PBEsol gives As4 Cd1 Ga2 Si1 (I-42m) an average volume per atom of 23.2 Å^3/atom.
r2SCAN+SOC predicts that In1 La1 Sr1 Zn1 (F-43m) has an average volume per atom of 30.3 Å^3/atom.